## NbW (space group Pm-3m, cubic)
PBEsol results
density of states within about 0.2 eV of the Fermi level: 0.578 states/eV per atom
mean Fermi velocity: 8.311 10⁵ m/s
shear modulus (Hill average): 87.68 GPa
Young's modulus (Hill average): 235.5 GPa
energy relative to the Cmmm structure: 8.50 meV/atom

## GeSiO4 (space group C2)
PBE0@PBE results
calculated smallest direct gap: 7.084 eV